Simulation summary

LaYSbO2 [I4mm, tetragonal], neutral Sb vacancy defect (Vac_Sb), 25-atom cell by MVS (remark: doubtful: the cell's symmetry or starting geometry may have kept it from a lower structure) -> density of states within about 0.4 eV of the Fermi level 0.216 states/eV per atom
In6GaAs2Sb5 [Cm, monoclinic], neutral Sb-on-As antisite defect (Sb_As) (next to 1 Ga and 3 In), 42-atom cell, from the pure elements by r²SCAN -> formation energy 0.25 eV